First-principles data

| formula | symmetry | case | theory | remark | result |
|---|---|---|---|---|---|
| ordered Cd0.75Zn0.25S0.125Se0.875 | P3m1 | +3% biaxial strain in the (0001) plane | BEEF-vdW | - | atomic volume 30 A^3/atom |
| Sc2Te | I4/mmm | - | BEEF-vdW | - | compression modulus 68 GPa |
| La2CoSn | R3m | - | vdW-DF3-opt1 | - | near-Fermi-level density of states (DOS, window half-width ≈ 0.2 eV) 0.919 states/eV per atom; average band velocity magnitude at EF 2.412 10⁵ m/s |
| AuZn2AlTe4 | I-42m | - | PET-OMat-S (machine-learned potential) | without LO-TO splitting | highest phonon wavenumber at q = 0 (without LO–TO splitting) 299 cm-1 |
| Sc4ZrTi3In4 | C2/m | - | PBEsol | - | compression modulus 87 GPa |
| RbLi2Bi | Fm-3m | - | PET-OMAD-S (machine-learned potential) | - | Voigt–Reuss–Hill shear modulus 7.28 GPa; Young's modulus (Voigt–Reuss–Hill average) 19.55 GPa; second-order elastic constant C11 47.25 GPa; second-order elastic constant C12 7.44 GPa; second-order elastic constant C44 3.13 GPa; Poisson's ratio from the Hill-averaged bulk and shear moduli 0.343 |
| HgHI | P1 | - | PET-OMAD-S+D3(BJ) (machine-learned potential) | - | enthalpy of formation -0.3 eV atom⁻¹ |
| ordered Ga0.6Al0.4P0.4Sb0.6 | R3m | - | r2SCAN | - | directionally averaged hole effective mass (harmonic mean) 0.164 m_e |